First-principles data

We ran a mean-field microkinetic model on r2SCAN+rVV10//rev-vdW-DF2 (worse than guessing on published processes) on thermal atomic layer deposition of Ir by sequential exposure of Ir(111) to (η⁵-C₅H₅)Ir(η⁴-C₄H₆) and N2O (doses: 10 Pa for 2 s then 100 Pa for 10 s, with 5 s purges) (remark: this model missed its lab check; the model has no sink for the precursor's carbon, so any that stays limits growth; no growth of Ir, with solid C favoured; that may be false, as this functional puts deposition too far uphill) and found that its net Ir gain per ALD cycle at a substrate temperature of 100 °C is 0.00 atoms/nm², its net Ir gain per ALD cycle at a substrate temperature of 200 °C is 0.00 atoms/nm² and its net Ir gain per ALD cycle at a substrate temperature of 300 °C is 0.00 atoms/nm².